{"formula": "5-atom Ta cluster on bare Ti-terminated TiN(111)", "case": "most favorable adsorption geometry found, cluster unreacted with the surface", "xc": "RPBE", "remark": "the same calculation in r2SCAN+rVV10 missed its lab check; the program warned about an electronic state; the slab's magnetism may be an artefact", "island binding energy per atom with respect to well-separated adatoms (> 0 if bound) [eV]": 1.01, "detachment energy of one atom to an isolated adatom [eV]": 1.13}